First-principles data

Crystal; System; Method; Distance between Zn and its nearest Al neighbour [Å]; Zn–Al stretching force constant for the nearest Al atom [eV/Å²]; Zn–Al distance (2nd to 3rd nearest Al atoms) [Å]; Zn–Al stretching force constant for the 2nd to 3rd nearest Al atoms [eV/Å²]; Zn–Al distance (4th to 5th nearest Al atoms) [Å]; k_stretch(Zn–Al) for the 4th–5th nearest Al [eV/Å²]
wurtzite AlN; interstitial Zn, q = +2; r2SCAN; 2.33; 8.3; 2.41; 6.8; 2.47; 6.1